{"formula": "Na₃MgHP₂O₈", "sg": "#2", "case": "(010) surface, terminated by half a layer of NaMg, with 2 O beneath, from the bulk band edges", "xc": "r²SCAN", "IP [eV]": 6.0}